At the r2SCAN+U level, LaCrReO6 (P-31c) shows an energy separation to the next valence band of the same spin of 0.00 eV.
At the r2SCAN+U level, AgFe(SeO3)2 (Pna21) shows an energy separation to the next valence band of the same spin of 0.00 eV.
According to r2SCAN, manganese iridium sulfide (Mn2IrS4) (P4122) has an energy separation to the next valence band of the same spin of 0.00 eV.
According to r2SCAN+U+rVV10, Tl2MnBr4 (P21/m) has an energy separation to the next valence band of the same spin of 0.00 eV.